First-principles data

K2NaCrH6 (space group Fm-3m) was studied in r²SCAN, where its net moment equals 0.00 μB per atom.
Within r²SCAN+rVV10, RbCdSb (space group No. 194) is found to have an electrons per atom (filled shells, Sb 5p) of 4.6 and a band centre from the valence band top (filled shells, Sb 5p) of -1.61 eV.